DFT results

gaseous AuCl3, name: gold trichloride / ωB97X-D3(BJ) / ω_1 (harmonic, 6 modes in ascending order) 80 cm^-1 / ω_2 (harmonic, 6 modes in ascending order) 121 cm^-1 / ω_3 (harmonic, 6 modes in ascending order) 126 cm^-1 / ω_4 (harmonic, 6 modes in ascending order) 386 cm^-1 / ω_5 (harmonic, 6 modes in ascending order) 412 cm^-1 / ω_6 (harmonic, 6 modes in ascending order) 412 cm^-1
Si(100)-(2×1), with one OH and one H on each dimer, and every OH on the same side of the row, band of the bend of SiH bonded to three Si (2 modes per cell) at the reacting site before the step O-H* + HfCl4 → O-HfCl3* + HCl, 1.2 nm² cell / rev-vdW-DF2 / mean harmonic wavenumber weighted by IR intensity 588 cm^-1